{"formula": "GeHfTi", "sg": "I4/mmm, no. 139", "xc": "SevenNet-l3i5 (machine-learned potential)", "remark": "without LO-TO splitting", "highest zone-center phonon [cm⁻¹]": 265}
{"formula": "Mg2C3", "sg": "Pnnm", "case": "+6.75% shear strain between [001] and [010]", "xc": "r²SCAN", "static dielectric constant": 10.3}